According to RPBE on r2SCAN+rVV10 geometries, one Pd atom on free-standing monolayer 1T-PtS2 with one S vacancy in the upper face (remark: the same calculation in r2SCAN+rVV10 missed its lab check) has a binding energy (at its deepest site, against the free atom, positive if bound) of 3.22 eV, an energy relative to the free atom (at the transition state for passing through) of 0.34 eV, an energy relative to an adatom on the pristine sheet (at its deepest site) of -1.52 eV and an energy relative to an adatom on the pristine sheet (at the transition state for passing through) of 2.04 eV.
At the HSE06+rVV10 on r2SCAN+rVV10 geometries level, single Cs atom on freestanding 1T-PtSe2 monolayer with one Se vacancy in the top Se layer (remark: the same calculation in r2SCAN+rVV10 missed its lab check) shows a binding energy (at its deepest site, against the free atom, positive if bound) of 3.30 eV, an energy relative to the free atom (at the transition state for passing through) of 2.39 eV, an energy relative to an adatom on the pristine sheet (at its deepest site) of -1.16 eV and an energy relative to an adatom on the pristine sheet (at the transition state for passing through) of 4.52 eV.
At the r2SCAN+rVV10 level, single Mo atom on unsupported graphene with a six-carbon pore, one hexagon in size, whose 6 pore-edge atoms are substituted by N (remark: this method missed its lab check) shows a binding energy (at its deepest site, against the free atom, positive if bound) of 5.09 eV, an energy relative to bulk Mo (at its deepest site) of 0.90 eV and an energy relative to an adatom on the pristine sheet (at its deepest site) of -4.80 eV.
At the r2SCAN+rVV10 level, Mn adatom on free-standing h-BN monolayer containing a four-atom nanopore (one N and its three nearest neighbours) with O in place of its 6 rim atoms (remark: this method missed its lab check) shows a binding energy (at its deepest site, against the free atom, positive if bound) of 0.27 eV, an energy relative to bulk Mn (at its deepest site) of 3.18 eV and an energy relative to an adatom on the pristine sheet (at its deepest site) of -0.11 eV.
At the RPBE on rescaled r2SCAN geometries level, the Ru_Cu-H_i pair in Cu (copper) (Fm-3m, #225) (cell with 108 lattice sites, defect–defect distance 1.73 Å, 4 bridging host atoms, H 5-fold coordinated to Cu) (remark: not checked against measurements) shows a binding energy (positive if they attract) of 0.349 eV.
According to RPBE on r2SCAN+rVV10 geometries, free-standing monolayer 1H-MoS2 with a 21.8°, S-S-bonded 5-7 tilt boundary and one adsorbed Y atom (remark: the same calculation in r2SCAN+rVV10 missed its lab check) has a binding energy (at its deepest site, against the free atom, positive if bound) of 4.85 eV, an energy relative to the free atom (at the transition state for passing through) of -3.66 eV, an energy relative to an adatom on the pristine sheet (at its deepest site) of -3.05 eV and an energy relative to an adatom on the pristine sheet (at the transition state for passing through) of -1.87 eV.
According to rev-vdW-DF2 on r2SCAN+rVV10 geometries, one Ni atom on free-standing monolayer 1T-PtS2 with two S vacancies, one in each face and as close as they can be (remark: the same calculation in r2SCAN+rVV10 missed its lab check; the empty opening is metastable) has a binding energy (at its deepest site, against the free atom, positive if bound) of 4.52 eV, an energy relative to the free atom (at the transition state for passing through) of -3.30 eV, an energy relative to an adatom on the pristine sheet (at its deepest site) of -1.35 eV and an energy relative to an adatom on the pristine sheet (at the transition state for passing through) of -0.13 eV.
According to rev-vdW-DF2 on r2SCAN+rVV10 geometries, single Ta atom on freestanding 1T-ZrS2 monolayer with one S vacancy in the top S layer (remark: the same calculation in r2SCAN+rVV10 missed its lab check; a lower state that displaces an atom of the sheet isn't counted) has a binding energy (at its deepest site, against the free atom, positive if bound) of 6.36 eV and an energy relative to an adatom on the pristine sheet (at its deepest site) of -0.28 eV.